| crystal | system | theory | remark | energy to move that N into the electrode [eV] |
|---|---|---|---|---|
| hexagonal wurtzite Al0.67Sc0.33N(0001) slab between the Ta-terminated (111) surfaces of two TaN electrodes shorted together | 8 cation planes thick, ordered alloy with zigzag chains of the rarer cation, rock-salt TaN strained to fit the film, abrupt single-domain model, polarized from bottom to top, with one N moved from the film's outermost layer into the electrode at the bottom interface, one per 55 Å², neutral cell | RPBE on r²SCAN+rVV10 geometries | not checked against measurements; the electrode is strained by up to 5.4%; an electrode reconstructed | 1.56 |